First-principles data

According to r²SCAN+rVV10//rev-vdW-DF2, the reaction Ti(cyclo[CCHCHCHCHCH])(C6H6)* → Ti(C6H6)* + cyclo[CCHCHCHCHCH]* on Si-terminated C54-TiSi2(111) (remark: the same calculation in rev-vdW-DF2 missed its lab check; the saddle has no imaginary mode on a rigid slab) has an intrinsic activation energy of the surface step, from the adsorbed reactant of 0.39 eV.
According to HSE06 on r²SCAN geometries, an O atom (bonded to 1 In and 3 Zn; 3.73 Å from the defect) at an O vacancy holding one H (charge +1; as H on metal; the missing O was bonded to 1 In, 1 Ga and 2 Zn; nearest metals Ga at 1.9 Å, Zn at 2.0 Å, Zn at 2.4 Å, In at 2.8 Å and Zn at 3.6 Å) in amorphous In-Ga-Zn oxide (In:Ga:Zn = 1:3:6) (remark: such values missed their lab check; a learned potential made the glass) has a C_Q(¹⁷O) of -2.65 MHz.
According to RPBE//rev-vdW-DF2, an adlayer of acac on Sc/Si-terminated ScSi(010) (axes c < a < b) (1.6 nm² cell, acac: acetylacetonate) (remark: not checked against measurements; the program warned about an electronic state; may be far too high, as forms that rebuild the surface were set aside) has an adsorbate formation energy, averaged over all adsorbates at 4.4/nm², with respect to CH4(g), H2O(g) and H2(g) of 5.49 eV.
According to r²SCAN+SOC + Boltzmann transport with a constant mean free path, MAX-phase Ti2GeC (cell and coordinates from the r²SCAN meta-GGA) (remark: not checked against measurements) has a transverse ordinary magnetoresistance Δρ/ρ_0 (three-axis mean, B × mean free path = 100 T·nm) of 3.3 %, a transverse ordinary magnetoresistance Δρ/ρ_0 (three-axis mean, B × mean free path = 1000 T·nm) of 58 %, an orbital magnetoresistance with field parallel to current (average of three axes, B times mean free path = 100 T nm) of 0.27 % and an orbital magnetoresistance with field parallel to current (average of three axes, B times mean free path = 1000 T nm) of 4.4 %.
At the r2SCAN level, a Zn atom (bonded to 4 O; 3.46 Å from the defect) at interstitial H (charge -1; as H on metal; nearest metals In at 1.9 Å, In at 2.0 Å, Zn at 3.1 Å, Zn at 3.2 Å and In at 3.3 Å) in In-Ga-Zn oxide (amorphous, 2:1:2 metal atomic ratio) (remark: not checked against measurements; a learned potential made the glass; the structure isn't a minimum in HSE06; usually not the lowest form at this charge; without the cell's charged background, about 0.2 eV higher per unit of positive charge; with the core hole its sign may differ) shows an initial-state Zn 1s core-level shift (CLS) from the mean Zn binding energy in the defect-free film of -0.41 eV and a defect-induced initial-state shift in the Zn 1s binding energy of the same atom of 0.06 eV.
According to rev-vdW-DF2 on r²SCAN+rVV10 geometries, one Fe atom on free-standing graphene with a divacancy (remark: not checked against measurements; may not be converged; leaving the opening costs more) has an energy barrier for passing through the monolayer from the landing site of 0.23 eV.
At the PBE0-D3(BJ)//ωB97X-D3(BJ) level, the product complex of the gas-phase reaction RuCp2 + SiH(OSiH3)3 → RuHCp + Si(OSiH3)3(cyclo[CHCHCHCHCH]) (singlet; second reactant: a molecular model of a hydride; surface modeled: silica) (remark: not checked against measurements) shows a H_rel (298 K, separated reactants as zero) of 45.3 kJ mol⁻¹.
At the PBEsol at r²SCAN's lattice level, an As–B defect pair (As_Si–B_Si) in quartz (SiO2) in P3221 (charge 0, C1 symmetry, local vibrational mode: the 2nd highest of 3, in a phonon gap) (remark: its lab check passed, but had no case like this; the structure may be metastable in r2SCAN) shows a harm. freq. of 897 cm⁻¹.
At the r²SCAN+rVV10//rev-vdW-DF2 level, the reaction Al(CH2CHCH2)(C2H5)2* → Al(C2H5)2* + CH2CHCH2* on Al/Co-terminated CoAl(110) (remark: this method puts whole depositions too far uphill; a bond is so stretched that an adsorbate may be little more than its pieces; the slab's lower magnetic state isn't used) shows a ΔE_rxn (species adsorbed separately) of -0.31 eV.
At the r²SCAN+rVV10 level, vacancy-compensated Er-doped HfO2 in the antipolar Pbca structure, 12.5% Er on cation sites, 3.12% V_O on O sites (fully relaxed Hf28Er4O62 supercell, one special quasi-random structure) (remark: not checked against measurements) shows a minimum pseudocubic lattice parameter of 5.037 Å, a length of the middle pseudocubic axis of 5.105 Å and a largest pseudocubic lattice parameter of 5.240 Å.
At the B2GP-PLYP-D3(BJ)//ωB97X-D3(BJ) level, gaseous NbMe4 (name: tetramethylniobium) (remark: not checked against measurements) shows a vertical ionisation energy (VIE) of 6.37 eV, an adiabatic ionisation potential (AIP) of 6.09 eV, a vertical electron affinity of 0.30 eV, an EA (adiabatic) of 0.66 eV and a vertical detachment energy (VDE) of the anion of 0.93 eV.
According to rev-vdW-DF2, an adlayer of cod on Ir(111) (1.03 nm² cell, cod: 1,5-cyclooctadiene) (remark: not checked against measurements) has an integral adsorption energy per adsorbate at 1.0 nm⁻² (negative if bound) of -2.07 eV, an integral adsorption energy per adsorbate at 1.9 nm⁻² (negative if bound) of -1.86 eV, an integral adsorption energy per adsorbate at 2.9 nm⁻² (negative if bound) of -1.80 eV and an integral adsorption energy per adsorbate at 3.9 nm⁻² (negative if bound) of -1.45 eV.
According to scalar-relativistic CCSD(T), an isolated neutral Cl–Bi atom pair (zero of energy at infinitely separated atoms, lowest electronic state obtained) (remark: not checked against measurements; lacks spin-orbit coupling, which matters here) has a pair interaction energy at an interatomic distance of 1.6 Å of 14.27 eV, a pair interaction energy at an interatomic distance of 1.8 Å of 4.047 eV, a pair interaction energy at an interatomic distance of 2 Å of -0.513 eV and a pair interaction energy at an interatomic distance of 2.2 Å of -2.324 eV.
At the transition-state theory with Eckart tunneling on PW6B95-D3(BJ)//ωB97X-D3(BJ) level, the gas-phase ligand exchange TaF5 + SiH2Cl2 → TaHF4 + SiHCl2F (remark: not checked against measurements) shows a log10 k at 100 °C (high-pressure limit, k in cm³ molecule⁻¹ s⁻¹) of -23.2, a log10 k at 200 °C (high-pressure limit, k in cm³ molecule⁻¹ s⁻¹) of -21.4, a log10 k at 300 °C (high-pressure limit, k in cm³ molecule⁻¹ s⁻¹) of -20.3 and a log10 k at 400 °C (high-pressure limit, k in cm³ molecule⁻¹ s⁻¹) of -19.4.
According to ωB97M-V without VV10//ωB97X-D3(BJ), gaseous Ru(CO)3(thf) (name: tricarbonyl(tetrahydrofuran)ruthenium) (remark: not checked against measurements) has an orientationally averaged static electronic polarizability of 20.3 Å3.
According to r²SCAN + T-matrix and Boltzmann transport, substitutional Bi on the Al site in α-Al2O3 in R-3c (uncharged defects at 1E20/cm3, mean over crystal directions) (remark: this method missed its lab check; may not be converged in the phonon mesh) has a lattice thermal conductivity suppression (1 − κ_L/κ_L,0) at room temperature of 38 % and an excess thermal resistivity at room temperature of 16 m K/kW.